First-principles data

K2MgGeS4 [No. 121] | PET-MAD-S 1.6 (machine-learned potential) | E_form -1.3 eV per atom